Computed values

B substituting for Si at the coincidence interface of Si-terminated CoSi2(111) with Si-terminated 3C-SiC(111), most stable site, one solute atom per 1.10 nm², matched at 9:13 surface cells, rotated by 13.9°, SiC strained by 1.5% and 1.5%
functional: r²SCAN
remark: an idealized interface, with no sites tried inside the SiC
shortest B–Si interatomic distance involving the solute: 2.03 Å
shortest B–Co interatomic distance involving the solute: 2.27 Å
net Bader charge of the B solute: -1.01 e
Voronoi cell volume of the B solute: 11.3 Å³

B on the Si site at the (101) twin boundary in C54 TiSi2, most stable site, one solute atom per 0.80 nm², with a the shortest axis and c the longest
functional: r²SCAN
shortest B–Si interatomic distance involving the solute: 2.32 Å
shortest B–Ti interatomic distance involving the solute: 2.41 Å
net Bader charge of the B solute: -0.98 e
Voronoi cell volume of the B solute: 12.4 Å³